Computed values

With PET-OMAD-S (machine-learned potential), we obtain for monoclinic Ga2Al6N4Sb3As (space group Cm) (under uniaxial strain of +4.5% in the [010] direction, other dimensions fixed) an elastic strain energy of 14.88 meV per atom and a uniaxial stress (+ tensile, − compressive) of 5.353 GPa.

Calculations on trigonal Sr2MgH6 (space group P-3m1) (uniaxial strain ∥ [11-20]: -1%) with mBEEF yield an elastic strain energy of 0.407 meV per atom and a uniaxial stress (+ tensile, − compressive) of -0.851 GPa.